First-principles data

According to optB88-vdW//r²SCAN+rVV10, the reaction HfCl4 → HfCl3* + Cl* at a full inhibitor layer of isopropanol (bound by iPrOH → C3H7O* + ½ H2; 3.8 per nm²) on bare (0001) face of ruthenium (1.57 nm² surface unit cell) (remark: not checked against measurements; the inhibitors move aside, over an unknown barrier) has a reaction energy from the separated reactants to the adsorbed products of -1.44 eV.
At the RPBE//rev-vdW-DF2 level, the reaction HCN* → CN* + H* on Si-terminated TiSi(210) (axes b < c < a) (remark: not checked against measurements) shows a reaction energy E_rxn, non-interacting separate adsorbates of 0.35 eV.
At the rev-vdW-DF2 level, the loss of one O atom from adsorbed CH3C(CH3)(O)N to the Cu(111) surface, leaving CH3C(CH3)N* and O* (remark: not checked against measurements) shows a reaction energy E_rxn, non-interacting separate adsorbates of -0.58 eV.
According to optB88-vdW//rev-vdW-DF2, the reaction Ta(N(CH3)2)3(NH2)* → Ta(N(CH3)2)3(NH)* + H* on N-terminated ε-TaN(10-11) (remark: this method puts whole depositions too far uphill) has a reaction energy E_rxn, non-interacting separate adsorbates of -1.28 eV.
At the r²SCAN+rVV10//rev-vdW-DF2 level, the loss of one O atom from adsorbed CH3O to the Pt(111) surface, leaving CH3* and O* (remark: not checked against measurements) shows a reaction energy E_rxn, non-interacting separate adsorbates of -0.35 eV.
At the r²SCAN+rVV10 level, the etch step (*Si)GeH2F → *SiH + GeHF(g) (GeHF leaving) on Si(111) terminated with one H per outermost Si atom (surface unit cell of 1.15 nm²) (remark: this method missed its lab check on desorption; other bonds change too) shows a reaction energy with the separated products as the final state of 1.65 eV.
According to optB88-vdW//rev-vdW-DF2, the reaction CH3NCH2* → CH2NCH2* + H* on Hf/N-terminated HfN(100) (remark: not checked against measurements; the program warned about an electronic state) has a reaction energy E_rxn, non-interacting separate adsorbates of 0.27 eV.
At the RPBE//rev-vdW-DF2 level, the reaction Si2* → 2 Si* on Ni-terminated δ-Ni2Si(100) (axes b < a < c) (remark: not checked against measurements; the surface itself rearranges) shows a reaction energy E_rxn, non-interacting separate adsorbates of -0.05 eV.
According to RPBE//r²SCAN+rVV10, the reaction PhSH → SPh* + H* (by S-H scission, on the surface's metal atoms; PhSH = benzenethiol) on bare TiN(100) surface (1.16 nm² surface unit cell) (remark: not checked against measurements) has a ΔE_r for forming the adsorbed products from the non-interacting reactants, with the surface annealed of -0.16 eV.
According to rev-vdW-DF2, the reaction AlI* → Al* + I* on Mo(111) (remark: this method puts whole depositions too far uphill) has a reaction energy E_rxn, non-interacting separate adsorbates of -0.70 eV.
According to ωB97M-V//r²SCAN+rVV10, the reaction toluidine → C7H8N* + H* (by N-H scission, opening one of the surface's Si-N bonds; toluidine = p-toluidine) on amorphous Si3N4 film surface with NH2 and NH site densities of 4.3 and 4.3 nm⁻², respectively (1.16 nm² surface unit cell) (remark: not checked against measurements; its edge-sharing tetrahedra may be unusually reactive; one patch of a glass that a learned potential made; the slab has a lower form) has a reaction energy from the separated reactants to the adsorbed products of -1.29 eV.
According to ωB97M-V//r²SCAN+rVV10, the reaction O-H* + Hf(NMe2)4 → O-Hf(NMe2)3* + HNMe2 (Hf(NMe2)4 = tetrakis(dimethylamido)hafnium) at a full inhibitor layer of benzenethiol (bound by PhSH + OH* → C6H5S* + H2O; 4.2 per nm²), less one molecule per cell, on amorphous HfO2 with 6.7 OH per 100 Å² of surface (1.19 nm² surface unit cell) (remark: not checked against measurements; a surface atom is drawn up, over an unknown barrier; one patch of a glass that a learned potential made; the separated products may be too high) has a ΔE_rxn (separated reactants → separated products) of 0.11 eV.
At the rev-vdW-DF2 level, the reaction Co(iPr-amd)2* + H* → Co(iPr-amd)* + HiPr-amd* on Al/Co-terminated CoAl(110) (HiPr-amd: N,N'-diisopropylacetamidine, iPr-amd: N,N'-diisopropylacetamidinate) (remark: this method puts whole depositions too far uphill; the program warned about an electronic state) shows a reaction energy E_rxn, non-interacting separate adsorbates of -0.67 eV.
At the optB88-vdW//rev-vdW-DF2 level, the elementary step SiI* + H* → HI* + Si* on NiSi2(111) with Si termination (remark: not checked against measurements) shows a reaction energy E_rxn, non-interacting separate adsorbates of 0.97 eV.
According to rev-vdW-DF2, the elementary step *SiClN(C(CH3)(NCH3))(CH3) → *SiN(C(CH3)(NCH3))(CH3) + *Cl over CoSi2(111) (Si-terminated) (remark: not checked against measurements) has a reaction energy E_rxn, non-interacting separate adsorbates of 0.00 eV.
At the RPBE//rev-vdW-DF2 level, Mo(NH2)Br2* dissociation to Mo(NH)Br2* and H* on the Mo/N termination of β-Mo2N(001) (remark: this method puts whole depositions too far uphill) shows a reaction energy E_rxn, non-interacting separate adsorbates of -0.01 eV.
At the rev-vdW-DF2 level, the formation of Al(N(CH3)2)2F* and RhF5* from Al(N(CH3)2)2* and RhF6* on the Al/Rh termination of RhAl(110) (remark: this method puts whole depositions too far uphill) shows a reaction energy E_rxn, non-interacting separate adsorbates of -4.14 eV.
According to optB88-vdW//r²SCAN+rVV10, the reaction HfCl4 → HfCl4* (between the inhibitors) at a full inhibitor layer of diethyl disulfide (bound by Et2S2 → 2 C2H5S*; 2.7 per nm²), less one molecule per cell, on bare (110) face of tungsten (1.48 nm² surface unit cell) (remark: not checked against measurements; the inhibitors move aside, over an unknown barrier) has a reaction energy from the separated reactants to the adsorbed products of -2.16 eV.
According to optB88-vdW//r²SCAN+rVV10, the reaction benzaldehyde → benzaldehyde* (bound by its C and its O) on amorphous Al2O3 with 7.2 OH per nm² (1.11 nm² cell) (remark: not checked against measurements; one patch of a glass that a learned potential made; the product is barely a minimum; the slab has a lower form) has a reaction energy from the separated reactants to the adsorbed products of -0.22 eV.
According to rev-vdW-DF2 on r²SCAN+rVV10 geometries, the reaction Si-O + HCl → Si-Cl + H-O of one molecule with one Si-O bond in amorphous phase of Si2N2O (one bond chosen for a low TS, 1.63 Å long, coordination 3 O + 1 N at the attacked Si and 2 Si at the leaving O, angle at that O 122°) (remark: the same calculation in r2SCAN+rVV10 missed its lab check on reaction energies; a learned potential made the glass; the attacked bond doesn't fully break) has a ΔE_rxn (vs. free molecule + empty glass, negative = favourable) of 0.06 eV.
At the RPBE//rev-vdW-DF2 level, the loss of one H atom from adsorbed HCOOH to the Ir(111) surface, leaving COOH* and H* (remark: not checked against measurements) shows a reaction energy E_rxn, non-interacting separate adsorbates of -0.56 eV.
At the RPBE//rev-vdW-DF2 level, the Ni(C2H5)Cl + H → NiCl + C2H6 reaction with all species adsorbed on Ni(111) (remark: this method puts whole depositions too far uphill) shows a reaction energy E_rxn, non-interacting separate adsorbates of -0.18 eV.
According to rev-vdW-DF2 on r²SCAN+rVV10 geometries, the reaction Si-O + NH3 → Si-NH2 + H-O of one molecule with one Si-O bond in amorphous phase of Si4O5N2 (single reaction site chosen for low E_TS and low E_product, 1.67 Å bond, first shell of attacked Si: 3 O and 1 N, of leaving O: 2 Si, θ(Si–O–Si) = 91°) (remark: the same calculation in r2SCAN+rVV10 missed its lab check on reaction energies; a learned potential made the glass; other bonds change too) has a ΔE_rxn (vs. free molecule + empty glass, negative = favourable) of -0.42 eV.
At the RPBE//rev-vdW-DF2 level, the CoHCl + H → CoCl + H2 reaction with all species adsorbed on Co(0001) (remark: this method puts whole depositions too far uphill) shows a reaction energy E_rxn, non-interacting separate adsorbates of 0.43 eV.